DFT results

At the r2SCAN level, Co in solid solution in cubic ZrC (zirconium(IV) carbide) [Fm-3m] (chemical-potential range limited by precipitation of the pure elements or by vacancies forming spontaneously, without other compounds as competing phases) (remark: this method missed its lab check) shows an equilibrium activation energy of diffusion by C vacancies, from its most stable site (Zr-rich) of 2.16 eV and an equilibrium activation energy of diffusion by C vacancies, from its most stable site (C-rich) of 3.96 eV.